Calculated properties

With MACE-MPA-0 (machine-learned potential), we obtain for N on the O site in CuAuO$_2$ (space group P6$_3$/mmc) (sublattice concentration 1/16) a ΔE$_{sub}$ of 2.58 eV.

With MACE-MPA-0 (machine-learned potential), we obtain for W on the Hf site (site 3 of 3) in Hf$_3$Ti$_3$C$_2$N$_4$ (space group P3m1) (sublattice concentration 1/12) a ΔE$_{sub}$ of 2.38 eV.

Calculations on As on the Pd site in PdNiGe (space group P4/nmm) (sublattice concentration 1/8) with DFT (LDA) (remark: doubtful: it includes the strain energy of another functional's geometry) yield a ΔE$_{sub}$ of 2.35 eV.

Calculations on Sc on the Nb site (6-fold site) in Nb$_3$Si$_2$ (space group P4/mbm) (sublattice concentration 1/18) with MACE-MPA-0 (machine-learned potential) yield a ΔE$_{sub}$ of -0.21 eV.

Calculations on Zr substituting for Sn in Ba2SnBiO6 (space group Fm-3m) (1 in 4) with DFT-HSE06 yield a ΔE$_{sub}$ of -5.26 eV.

Calculations on In on the Zn site in Rh$_3$Zn (space group I4/mmm) (sublattice concentration 1/8) with DFT-HSE06 (remark: doubtful: it includes the strain energy of another functional's geometry) yield a ΔE$_{sub}$ of -0.09 eV.

With SOGGA, we obtain for N on the S site (site 2 of 3) in Ag$_2$GeSbS$_4$ (space group Pmn2$_1$) (sublattice concentration 1/16) (remark: doubtful: it includes the strain energy of another functional's geometry) a ΔE$_{sub}$ of 1.30 eV.

Calculations on Bi substituting for S in a sheet of TaS2 (1 in 24) with DFT-PBEsol (remark: doubtful) yield a ΔE$_{sub}$ of 2.29 eV.

With DFT (LDA), we obtain for Cl on the Se site (next to 4 Zn) in CdZn$_2$Se$_2$Te (space group Cm) (sublattice concentration 1/12) (remark: doubtful: it includes the strain energy of another functional's geometry) a ΔE$_{sub}$ of 0.94 eV.

Calculations on Au substituting for Ni (3-fold site) in Ti4NbNi3Ge4 (space group Pm) (1 in 6) with r2SCAN+rVV10 yield a ΔE$_{sub}$ of 0.57 eV.

Calculations on Fe substituting for Mo in Mo3Al2C (space group P4132) (1 in 12) with DFT-PBEsol yield a ΔE$_{sub}$ of 0.26 eV.

With DFT (LDA), we obtain for W on the Sc site (5-fold site) in Sc$_8$Ru$_2$Al (space group Cm) (sublattice concentration 1/24) (remark: doubtful: it includes the strain energy of another functional's geometry) a ΔE$_{sub}$ of 1.69 eV.

With DFT-r2SCAN, we obtain for Re on the Fe site in rhombohedral BiFeO$_3$ (sublattice concentration 1/8) a ΔE$_{sub}$ of 1.63 eV.

Calculations on vanadium on the Zr site in HfZrIr$_6$ (space group P4/mmm) (sublattice concentration 1/4) with r2SCAN+SOC (remark: doubtful: it includes the strain energy of another functional's geometry) yield a ΔE$_{sub}$ of 1.12 eV.

Calculations on Ta on the Sc site in ScAg$_2$Sb (space group P4/mmm) (sublattice concentration 1/8) with AM05 (remark: doubtful: it includes the strain energy of another functional's geometry) yield a ΔE$_{sub}$ of 2.38 eV.

With AM05, we obtain for Ru substituting for Bi in SrBi2O6 (space group P-31m) (1 in 6) a ΔE$_{sub}$ of -0.20 eV.

With WC, we obtain for S on the O site (site 5 of 7) in LaTi$_3$O$_7$ (space group P2$_1$/m) (sublattice concentration 1/28) (remark: doubtful: it includes the strain energy of another functional's geometry) a ΔE$_{sub}$ of 3.77 eV.

With optB88-vdW, we obtain for Mo on the Ta site in Ta$_2$V$_3$Ni (space group R-3m) (sublattice concentration 1/8) (remark: doubtful: it includes the strain energy of another functional's geometry) a ΔE$_{sub}$ of 0.37 eV.

With vdW-DF-cx, we obtain for Sn on the Ge site in Ca$_2$GeS$_4$ (space group Ama2) (sublattice concentration 1/4) (remark: doubtful: it includes the strain energy of another functional's geometry) a ΔE$_{sub}$ of 0.27 eV.

With rMS-RPBEl, we obtain for Fe substituting for Pt (13-fold site) in Mg5Pt6Al (space group Immm) (1 in 12) (remark: doubtful: it includes the strain energy of another functional's geometry) a ΔE$_{sub}$ of 2.14 eV.

With MACE-MPA-0 (machine-learned potential), we obtain for Sr on the Ca site in BaCaAg$_2$Zn$_2$ (space group C2/m) (sublattice concentration 1/4) a ΔE$_{sub}$ of 0.18 eV.

Calculations on Pb on the Sn site in Au$_4$In$_2$SnSb (space group I4/mmm) (sublattice concentration 1/4) with DFT-HSE06 yield a ΔE$_{sub}$ of 0.16 eV.

Calculations on Mo on the Sn site in ζ′-Au$_5$Sn (sublattice concentration 1/4) with DFT-HSE06 (remark: doubtful: it includes the strain energy of another functional's geometry) yield a ΔE$_{sub}$ of 2.37 eV.

With SOGGA, we obtain for P on the Si site (site 2 of 4) in Ge$_3$Si$_2$ (space group Imm2) (sublattice concentration 1/20) (remark: doubtful: it includes the strain energy of another functional's geometry) a ΔE$_{sub}$ of 0.47 eV.

With DFT (LDA), we obtain for Au on the Pb site in CsPbCl$_2$Br (space group Cmmm) (sublattice concentration 1/6) (remark: doubtful) a ΔE$_{sub}$ of 3.05 eV.

With SevenNet-l3i5 (machine-learned potential), we obtain for Cl on the B site (9-fold site) in Ta$_3$B$_4$ (space group Immm) (sublattice concentration 1/20) a ΔE$_{sub}$ of 4.08 eV.

Calculations on Hg on the In site in YInO$_3$ (space group Pnma) (sublattice concentration 1/8) with DFT-r2SCAN yield a ΔE$_{sub}$ of 5.08 eV.

Calculations on N on the O site (next to 2 In and 1 Ir) in IrInO$_4$ (space group P2$_1$/c) (sublattice concentration 1/16) with MACE-MPA-0 (machine-learned potential) yield a ΔE$_{sub}$ of 3.82 eV.

With PBEsol+D3(BJ), we obtain for Sb on the Se site (next to 3 Cd and 1 Hg) in Cd$_3$HgSe$_2$Te$_2$ (space group Pm) (sublattice concentration 1/8) (remark: doubtful: it includes the strain energy of another functional's geometry) a ΔE$_{sub}$ of 1.88 eV.

With DFT-r2SCAN, we obtain for In substituting for Cd in MgCdSe2 (space group Pmc21) (1 in 8) a ΔE$_{sub}$ of 1.21 eV.

With MS1, we obtain for Pb on the Cu site in CuCrO$_2$ (space group Cmcm) (sublattice concentration 1/8) (remark: doubtful: it includes the strain energy of another functional's geometry) a ΔE$_{sub}$ of 1.50 eV.

With DFT-r2SCAN, we obtain for Na on the Mg site (site 1 of 2) in β-MgMoO$_4$ (sublattice concentration 1/8) a ΔE$_{sub}$ of 4.59 eV.